Simulation summary

Within scalar-relativistic r²SCAN, a pair of neutral O and La atoms in vacuum (lowest electronic state found) (remark: the basis may hold a barely bound electron too tightly) is found to have a highest occupied orbital eigenvalue εH at 0.35 Å of -0.38 eV. a pair of neutral Ti and Ga atoms in vacuum (lowest electronic state found) was studied in scalar-relativistic r²SCAN, where its highest occupied orbital eigenvalue εH at 0.25 Å equals -5.36 eV, its highest occupied orbital eigenvalue εH at 0.3 Å equals -5.59 eV, its highest occupied orbital eigenvalue εH at 0.35 Å equals -4.99 eV, its highest occupied orbital eigenvalue εH at 0.4 Å equals -4.21 eV, its highest occupied orbital eigenvalue εH at 0.45 Å equals -4.07 eV and its highest occupied orbital eigenvalue εH at 0.5 Å equals -3.80 eV. Within scalar-relativistic r²SCAN, an isolated pair of neutral Xe and W atoms (lowest electronic state found) is found to have a highest occupied orbital eigenvalue εH at 0.9 Å of -4.33 eV, a highest occupied orbital eigenvalue εH at 1 Å of -4.42 eV, a highest occupied orbital eigenvalue εH at 1.1 Å of -4.37 eV, a highest occupied orbital eigenvalue εH at 1.2 Å of -4.38 eV, a highest occupied orbital eigenvalue εH at 1.3 Å of -4.01 eV and a highest occupied orbital eigenvalue εH at 1.4 Å of -3.71 eV. Within scalar-relativistic r²SCAN, an isolated pair of neutral P and Mn atoms (lowest electronic state found) is found to have a highest occupied orbital eigenvalue εH at 0.5 Å of -3.63 eV, a highest occupied orbital eigenvalue εH at 0.6 Å of -5.20 eV, a highest occupied orbital eigenvalue εH at 0.7 Å of -5.49 eV, a highest occupied orbital eigenvalue εH at 0.8 Å of -4.41 eV, a highest occupied orbital eigenvalue εH at 0.9 Å of -3.85 eV and a highest occupied orbital eigenvalue εH at 1 Å of -3.10 eV. Within scalar-relativistic r²SCAN, an isolated pair of neutral V and Hf atoms (lowest electronic state found) is found to have a highest occupied orbital eigenvalue εH at 0.3 Å of -4.43 eV, a highest occupied orbital eigenvalue εH at 0.35 Å of -5.37 eV, a highest occupied orbital eigenvalue εH at 0.4 Å of -5.52 eV, a highest occupied orbital eigenvalue εH at 0.45 Å of -5.49 eV, a highest occupied orbital eigenvalue εH at 0.5 Å of -5.23 eV and a highest occupied orbital eigenvalue εH at 0.6 Å of -4.62 eV. Within scalar-relativistic r²SCAN, a pair of neutral Zr and Te atoms in vacuum (lowest electronic state found) is found to have a highest occupied orbital eigenvalue εH at 1.4 Å of -3.46 eV, a highest occupied orbital eigenvalue εH at 1.5 Å of -3.63 eV, a highest occupied orbital eigenvalue εH at 1.6 Å of -3.37 eV, a highest occupied orbital eigenvalue εH at 1.8 Å of -3.97 eV, a highest occupied orbital eigenvalue εH at 2 Å of -3.88 eV and a highest occupied orbital eigenvalue εH at 2.2 Å of -4.06 eV. a pair of neutral Ne and W atoms in vacuum (lowest electronic state found) was studied in scalar-relativistic r²SCAN, where its highest occupied orbital eigenvalue εH at 1.2 Å equals -3.17 eV, its highest occupied orbital eigenvalue εH at 1.3 Å equals -3.43 eV, its highest occupied orbital eigenvalue εH at 1.4 Å equals -3.87 eV, its highest occupied orbital eigenvalue εH at 1.5 Å equals -4.03 eV, its highest occupied orbital eigenvalue εH at 1.6 Å equals -4.01 eV and its highest occupied orbital eigenvalue εH at 1.8 Å equals -4.04 eV. Within scalar-relativistic r²SCAN, a pair of neutral Sc and Ba atoms in vacuum (lowest electronic state found) is found to have a highest occupied orbital eigenvalue εH at 2 Å of -2.31 eV, a highest occupied orbital eigenvalue εH at 2.2 Å of -2.40 eV, a highest occupied orbital eigenvalue εH at 2.4 Å of -2.78 eV and a highest occupied orbital eigenvalue εH at 2.6 Å of -2.70 eV. a pair of neutral Sn and Te atoms in vacuum (lowest electronic state found) was studied in scalar-relativistic r²SCAN, where its highest occupied orbital eigenvalue εH at 0.35 Å equals -6.44 eV, its highest occupied orbital eigenvalue εH at 0.4 Å equals -6.44 eV, its highest occupied orbital eigenvalue εH at 0.45 Å equals -5.70 eV, its highest occupied orbital eigenvalue εH at 0.5 Å equals -5.59 eV, its highest occupied orbital eigenvalue εH at 0.6 Å equals -4.80 eV and its highest occupied orbital eigenvalue εH at 0.7 Å equals -3.46 eV. an isolated pair of neutral Mg and Bi atoms (lowest electronic state found) was studied in scalar-relativistic r²SCAN, where its highest occupied orbital eigenvalue εH at 2 Å equals -4.50 eV, its highest occupied orbital eigenvalue εH at 2.2 Å equals -4.24 eV, its highest occupied orbital eigenvalue εH at 2.4 Å equals -4.04 eV and its highest occupied orbital eigenvalue εH at 2.6 Å equals -4.01 eV. a pair of neutral Li and I atoms in vacuum (lowest electronic state found) was studied in scalar-relativistic r²SCAN, where its highest occupied orbital eigenvalue εH at 1.4 Å equals -5.45 eV, its highest occupied orbital eigenvalue εH at 1.5 Å equals -5.77 eV, its highest occupied orbital eigenvalue εH at 1.6 Å equals -6.04 eV, its highest occupied orbital eigenvalue εH at 1.8 Å equals -6.33 eV and its highest occupied orbital eigenvalue εH at 2 Å equals -6.02 eV. Within scalar-relativistic r²SCAN, a pair of neutral Y and La atoms in vacuum (lowest electronic state found) is found to have a highest occupied orbital eigenvalue εH at 0.35 Å of -4.84 eV, a highest occupied orbital eigenvalue εH at 0.4 Å of -4.32 eV, a highest occupied orbital eigenvalue εH at 0.45 Å of -4.34 eV, a highest occupied orbital eigenvalue εH at 0.5 Å of -3.46 eV, a highest occupied orbital eigenvalue εH at 0.6 Å of -2.91 eV and a highest occupied orbital eigenvalue εH at 0.7 Å of -3.06 eV. a pair of neutral Li and Hg atoms in vacuum (lowest electronic state found) was studied in scalar-relativistic r²SCAN, where its highest occupied orbital eigenvalue εH at 1.5 Å equals -2.73 eV, its highest occupied orbital eigenvalue εH at 1.6 Å equals -2.66 eV, its highest occupied orbital eigenvalue εH at 1.8 Å equals -2.82 eV, its highest occupied orbital eigenvalue εH at 2 Å equals -2.88 eV, its highest occupied orbital eigenvalue εH at 2.2 Å equals -2.94 eV and its highest occupied orbital eigenvalue εH at 2.4 Å equals -3.01 eV. Within scalar-relativistic r²SCAN, a pair of neutral Cr and Sn atoms in vacuum (lowest electronic state found) is found to have a highest occupied orbital eigenvalue εH at 0.7 Å of -4.65 eV, a highest occupied orbital eigenvalue εH at 0.8 Å of -4.92 eV, a highest occupied orbital eigenvalue εH at 0.9 Å of -5.04 eV, a highest occupied orbital eigenvalue εH at 1 Å of -4.46 eV, a highest occupied orbital eigenvalue εH at 1.1 Å of -4.28 eV and a highest occupied orbital eigenvalue εH at 1.2 Å of -4.50 eV. Within scalar-relativistic r²SCAN, a pair of neutral Ca and Au atoms in vacuum (lowest electronic state found) is found to have a highest occupied orbital eigenvalue εH at 0.3 Å of -4.97 eV, a highest occupied orbital eigenvalue εH at 0.35 Å of -3.41 eV, a highest occupied orbital eigenvalue εH at 0.4 Å of -4.36 eV, a highest occupied orbital eigenvalue εH at 0.45 Å of -1.68 eV, a highest occupied orbital eigenvalue εH at 0.5 Å of -2.27 eV and a highest occupied orbital eigenvalue εH at 0.6 Å of -3.36 eV. a pair of neutral Ti and Ge atoms in vacuum (lowest electronic state found) was studied in scalar-relativistic r²SCAN, where its highest occupied orbital eigenvalue εH at 0.25 Å equals -5.67 eV, its highest occupied orbital eigenvalue εH at 0.3 Å equals -4.61 eV, its highest occupied orbital eigenvalue εH at 0.35 Å equals -4.19 eV, its highest occupied orbital eigenvalue εH at 0.4 Å equals -4.69 eV, its highest occupied orbital eigenvalue εH at 0.45 Å equals -4.89 eV and its highest occupied orbital eigenvalue εH at 0.5 Å equals -4.00 eV. Within scalar-relativistic r²SCAN, an isolated pair of neutral S and Ta atoms (lowest electronic state found) is found to have a highest occupied orbital eigenvalue εH at 2 Å of -4.57 eV. an isolated pair of neutral Ag and Tl atoms (lowest electronic state found) was studied in scalar-relativistic r²SCAN, where its highest occupied orbital eigenvalue εH at 0.4 Å equals -5.65 eV, its highest occupied orbital eigenvalue εH at 0.45 Å equals -5.82 eV, its highest occupied orbital eigenvalue εH at 0.5 Å equals -5.98 eV, its highest occupied orbital eigenvalue εH at 0.6 Å equals -1.91 eV, its highest occupied orbital eigenvalue εH at 0.7 Å equals -3.36 eV and its highest occupied orbital eigenvalue εH at 0.8 Å equals -4.50 eV. an isolated pair of neutral Li and Te atoms (lowest electronic state found) was studied in scalar-relativistic r²SCAN, where its highest occupied orbital eigenvalue εH at 0.8 Å equals -5.13 eV, its highest occupied orbital eigenvalue εH at 0.9 Å equals -4.94 eV, its highest occupied orbital eigenvalue εH at 1 Å equals -4.80 eV, its highest occupied orbital eigenvalue εH at 1.1 Å equals -4.75 eV, its highest occupied orbital eigenvalue εH at 1.2 Å equals -4.82 eV and its highest occupied orbital eigenvalue εH at 1.3 Å equals -5.07 eV. an isolated pair of neutral B and C atoms (lowest electronic state found) was studied in scalar-relativistic r²SCAN, where its highest occupied orbital eigenvalue εH at 0.6 Å equals -6.20 eV, its highest occupied orbital eigenvalue εH at 0.7 Å equals -6.65 eV, its highest occupied orbital eigenvalue εH at 0.8 Å equals -7.15 eV, its highest occupied orbital eigenvalue εH at 0.9 Å equals -7.49 eV, its highest occupied orbital eigenvalue εH at 1 Å equals -7.15 eV and its highest occupied orbital eigenvalue εH at 1.1 Å equals -6.94 eV. an isolated pair of neutral Si and Br atoms (lowest electronic state found) was studied in scalar-relativistic r²SCAN, where its highest occupied orbital eigenvalue εH at 0.2 Å equals -4.29 eV, its highest occupied orbital eigenvalue εH at 0.25 Å equals -3.95 eV, its highest occupied orbital eigenvalue εH at 0.3 Å equals -3.28 eV, its highest occupied orbital eigenvalue εH at 0.35 Å equals -4.42 eV, its highest occupied orbital eigenvalue εH at 0.4 Å equals -3.93 eV and its highest occupied orbital eigenvalue εH at 0.45 Å equals -3.07 eV. a pair of neutral Sb and Ir atoms in vacuum (lowest electronic state found) was studied in scalar-relativistic r²SCAN, where its highest occupied orbital eigenvalue εH at 0.4 Å equals -5.73 eV, its highest occupied orbital eigenvalue εH at 0.45 Å equals -5.70 eV, its highest occupied orbital eigenvalue εH at 0.5 Å equals -5.29 eV, its highest occupied orbital eigenvalue εH at 0.6 Å equals -2.27 eV, its highest occupied orbital eigenvalue εH at 0.7 Å equals -3.37 eV and its highest occupied orbital eigenvalue εH at 0.8 Å equals -4.22 eV. a pair of neutral K and Re atoms in vacuum (lowest electronic state found) was studied in scalar-relativistic r²SCAN, where its highest occupied orbital eigenvalue εH at 1.3 Å equals -3.86 eV, its highest occupied orbital eigenvalue εH at 1.4 Å equals -3.76 eV, its highest occupied orbital eigenvalue εH at 1.5 Å equals -3.94 eV, its highest occupied orbital eigenvalue εH at 1.6 Å equals -3.82 eV, its highest occupied orbital eigenvalue εH at 1.8 Å equals -3.73 eV and its highest occupied orbital eigenvalue εH at 2 Å equals -3.45 eV. Within scalar-relativistic r²SCAN, an isolated pair of neutral H and Ag atoms (lowest electronic state found) is found to have a highest occupied orbital eigenvalue εH at 0.25 Å of -5.73 eV, a highest occupied orbital eigenvalue εH at 0.3 Å of -5.73 eV, a highest occupied orbital eigenvalue εH at 0.35 Å of -5.74 eV, a highest occupied orbital eigenvalue εH at 0.4 Å of -5.75 eV, a highest occupied orbital eigenvalue εH at 0.45 Å of -5.76 eV and a highest occupied orbital eigenvalue εH at 0.5 Å of -5.78 eV. Within scalar-relativistic r²SCAN, an isolated pair of neutral Mg and Ca atoms (lowest electronic state found) is found to have a highest occupied orbital eigenvalue εH at 0.4 Å of -4.86 eV, a highest occupied orbital eigenvalue εH at 0.45 Å of -4.49 eV, a highest occupied orbital eigenvalue εH at 0.5 Å of -3.55 eV, a highest occupied orbital eigenvalue εH at 0.6 Å of -4.51 eV, a highest occupied orbital eigenvalue εH at 0.7 Å of -4.26 eV and a highest occupied orbital eigenvalue εH at 0.8 Å of -3.78 eV. Within scalar-relativistic r²SCAN, an isolated pair of neutral C and Xe atoms (lowest electronic state found) is found to have a highest occupied orbital eigenvalue εH at 0.15 Å of -1.54 eV, a highest occupied orbital eigenvalue εH at 0.2 Å of -4.57 eV, a highest occupied orbital eigenvalue εH at 0.25 Å of -5.16 eV, a highest occupied orbital eigenvalue εH at 0.3 Å of -4.30 eV, a highest occupied orbital eigenvalue εH at 0.35 Å of -2.46 eV and a highest occupied orbital eigenvalue εH at 0.4 Å of -3.28 eV. a pair of neutral Fe and Sr atoms in vacuum (lowest electronic state found) was studied in scalar-relativistic r²SCAN, where its highest occupied orbital eigenvalue εH at 0.6 Å equals -3.12 eV, its highest occupied orbital eigenvalue εH at 0.7 Å equals -2.81 eV, its highest occupied orbital eigenvalue εH at 0.8 Å equals -2.98 eV, its highest occupied orbital eigenvalue εH at 0.9 Å equals -4.69 eV, its highest occupied orbital eigenvalue εH at 1 Å equals -5.76 eV and its highest occupied orbital eigenvalue εH at 1.1 Å equals -4.71 eV. Within scalar-relativistic r²SCAN, a pair of neutral Ar and Cs atoms in vacuum (lowest electronic state found) is found to have a highest occupied orbital eigenvalue εH at 0.6 Å of -3.28 eV, a highest occupied orbital eigenvalue εH at 0.7 Å of -3.51 eV, a highest occupied orbital eigenvalue εH at 0.8 Å of -3.99 eV, a highest occupied orbital eigenvalue εH at 0.9 Å of -3.25 eV, a highest occupied orbital eigenvalue εH at 1 Å of -2.14 eV and a highest occupied orbital eigenvalue εH at 1.1 Å of -2.72 eV. Within scalar-relativistic r²SCAN, a pair of neutral Ca and As atoms in vacuum (lowest electronic state found) is found to have a highest occupied orbital eigenvalue εH at 1.8 Å of -3.74 eV, a highest occupied orbital eigenvalue εH at 2 Å of -3.93 eV, a highest occupied orbital eigenvalue εH at 2.2 Å of -3.55 eV and a highest occupied orbital eigenvalue εH at 2.4 Å of -3.76 eV. a pair of neutral Be and Cs atoms in vacuum (lowest electronic state found) was studied in scalar-relativistic r²SCAN, where its highest occupied orbital eigenvalue εH at 0.4 Å equals -2.45 eV, its highest occupied orbital eigenvalue εH at 0.45 Å equals -1.45 eV, its highest occupied orbital eigenvalue εH at 0.5 Å equals -1.68 eV, its highest occupied orbital eigenvalue εH at 0.6 Å equals -2.72 eV, its highest occupied orbital eigenvalue εH at 0.7 Å equals -2.71 eV and its highest occupied orbital eigenvalue εH at 0.8 Å equals -3.15 eV. an isolated pair of neutral Ag and Lu atoms (lowest electronic state found) was studied in scalar-relativistic r²SCAN, where its highest occupied orbital eigenvalue εH at 0.4 Å equals -3.18 eV, its highest occupied orbital eigenvalue εH at 0.45 Å equals -3.87 eV, its highest occupied orbital eigenvalue εH at 0.5 Å equals -3.72 eV, its highest occupied orbital eigenvalue εH at 0.6 Å equals -2.86 eV, its highest occupied orbital eigenvalue εH at 0.7 Å equals -3.77 eV and its highest occupied orbital eigenvalue εH at 0.8 Å equals -4.32 eV. a pair of neutral N and Y atoms in vacuum (lowest electronic state found) was studied in scalar-relativistic r²SCAN, where its highest occupied orbital eigenvalue εH at 0.45 Å equals -3.82 eV, its highest occupied orbital eigenvalue εH at 0.5 Å equals -3.49 eV, its highest occupied orbital eigenvalue εH at 0.6 Å equals -3.10 eV, its highest occupied orbital eigenvalue εH at 0.7 Å equals -2.76 eV, its highest occupied orbital eigenvalue εH at 0.8 Å equals -2.21 eV and its highest occupied orbital eigenvalue εH at 0.9 Å equals -2.76 eV.